Simulation summary

AuCu3-type LaPd₃ | mBEEF | density of states N(E) averaged over approximately EF ± 0.4 eV: 0.281 states/eV per atom
orthorhombic Cu₄In₃Bi in Pmm2 | HSE12 | density of states N(E) averaged over approximately EF ± 0.4 eV: 0.300 states/eV per atom
trigonal Hf₄NbS₈Te₂ in P3m1, uniaxial [112̄0] strain of +2% | rVV10 | density of states N(E) averaged over approximately EF ± 0.4 eV: 0.326 states/eV per atom | E_strain: 3.101 meV/atom | stress along the uniaxial loading direction (positive for tension): 2.061 GPa
cubic PuGe₃ in Pm3̄m | OFR2 (remark: not the ground state) | density of states N(E) averaged over approximately EF ± 0.4 eV: 0.960 states/eV per atom | largest atomic spin magnetic moment: 4.792 μB
trigonal Zr₅Se₈Te₂ in P3m1, (0001)-plane biaxial strain: -2% | rev-vdW-DF2 | density of states N(E) averaged over approximately EF ± 0.4 eV: 0.247 states/eV per atom | E_strain: 6.911 meV/atom | half-trace of the in-plane stress tensor (compression negative): -2.277 GPa
trigonal CsLiAgF₆ in P3̄1c | WC (remark: doubtful: the average over energy may be far from the value at the Fermi level itself, and can even change the other way) | density of states N(E) averaged over approximately EF ± 0.4 eV: 0.603 states/eV per atom
Y4GeBiSe2 in Imma, -3% biaxial strain in the (001) plane | PBEsol | density of states N(E) averaged over approximately EF ± 0.4 eV: 0.287 states/eV per atom | E_strain: 30.30 meV/atom | half-trace of the in-plane stress tensor (compression negative): -6.826 GPa
triclinic Cu₂HgGeS₄ in P1 | PBEsol | density of states N(E) averaged over approximately EF ± 0.4 eV: 0.246 states/eV per atom | energy relative to the I4̄2m ordering: 79.41 meV/atom